DFT results

Compound & Case & Method & Remark & Result \\
\hline
bare α-Al2O3(0001) & Al atom (bonded to 3 C, and to 3 O of the surface) of intact adsorbed AlMe3, coverage 0.73 per nm² & PBEsol ΔSCF on r²SCAN+rVV10 geometries & not checked against measurements; at best metastable, as a reacted form is lower & XPS chemical shift of Al 2p3/2 with respect to Al bound to 3 C in gaseous trimethylaluminium 0.31 eV \\
bare AlN(10-10) & surface Al atom (bonded to 3 N, and to C of the adsorbate; 0.1 Å above the adsorbate-free surface's top heavy atom; one of 2 alike) beside intact adsorbed InMe3, coverage 1.08 per nm² & r²SCAN ΔSCF on r²SCAN+rVV10 geometries & its lab check passed, but had no case like this; partly dissociated, with a bond stretched by over 18%; at best metastable, as a reacted form is lower & Al 2p3/2 chemical shift referenced to the substrate's own Al 2p3/2 line -0.09 eV; Al 2p3/2 initial-state shift vs. the substrate line -0.13 eV; final-state (screening) contribution to the Al 2p3/2 binding energy shift from the substrate line 0.04 eV \\
clean RuAl(110) surface & surface Al atom (bonded to 6 Ru and 3 Al, and to O of the adsorbate; level with the adsorbate-free surface's top heavy atom) beside adsorbed atomic O, coverage 1.00 per nm² & PBEsol ΔSCF on r²SCAN+rVV10 geometries & its lab check passed, but had no case like this & Al 2p3/2 chemical shift referenced to the substrate's own Al 2p3/2 line 0.38 eV \\